When the O_N defect in ZnPbTi4N2 [P-6m2] (12.5% O doping) is calculated with HSE06, the near-Fermi-level density of states (DOS, window half-width ≈ 0.4 eV) is 0.440 states/eV per atom.
When the Y_i^× defect in CaYPd6 [P-6m2] (simulation box of 24 atoms) is calculated with HSE06, the near-Fermi-level density of states (DOS, window half-width ≈ 0.4 eV) is 0.241 states/eV per atom.
When the N_i^× defect in Hf2N [Pnnm] (simulation box of 24 atoms) is calculated with HSE06, the near-Fermi-level density of states (DOS, window half-width ≈ 0.4 eV) is 0.298 states/eV per atom.
When the V_Ta^× defect (site 3 of 3) in Ta6NbWC8 [Immm] (simulation box of 32 atoms) is calculated with r2SCAN, the near-Fermi-level density of states (DOS, window half-width ≈ 0.4 eV) is 0.307 states/eV per atom.
When the Sc_Hf^× defect (next to 12 Al, 3 Hf and 1 Sc) in ScHf3Al8 [P3m1] (simulation box of 36 atoms) is calculated with r2SCAN, the near-Fermi-level density of states (DOS, window half-width ≈ 0.4 eV) is 0.403 states/eV per atom.
When Zn substituting for Ag in Y2CrAgC [P4/mmm] (1 in 6) is calculated with PBEsol, the near-Fermi-level density of states (DOS, window half-width ≈ 0.4 eV) is 0.581 states/eV per atom, the spin polarization P close to the Fermi level is -18.28 %, the net μ_spin per cell is 13.68 μB and the maximum site-projected spin moment is 1.945 μB.
We ran r2SCAN on a neutral B interstitial in Ba2MgPd4Sb3 [P-4m2] (30-atom cell) and found that its near-Fermi-level density of states (DOS, window half-width ≈ 0.4 eV) is 0.388 states/eV per atom.
We ran HSE06 on V substituting for Ti in TiAl2 [P63/mmc] (1 in 12) and found that its near-Fermi-level density of states (DOS, window half-width ≈ 0.4 eV) is 0.270 states/eV per atom.
We ran r2SCAN on Sc2Ge2Te5 [R3m] and found that its near-Fermi-level density of states (DOS, window half-width ≈ 0.4 eV) is 0.182 states/eV per atom.
When Mg2InGa [F222] is calculated with r2SCAN+D3(BJ) (remark: doubtful), the near-Fermi-level density of states (DOS, window half-width ≈ 0.4 eV) is 0.368 states/eV per atom.
We ran HSE06 on Ti5In3 [P63/mcm] and found that its near-Fermi-level density of states (DOS, window half-width ≈ 0.4 eV) is 0.754 states/eV per atom.
We ran r2SCAN on RuPtAgAl6 [P4mm] and found that its near-Fermi-level density of states (DOS, window half-width ≈ 0.4 eV) is 0.401 states/eV per atom.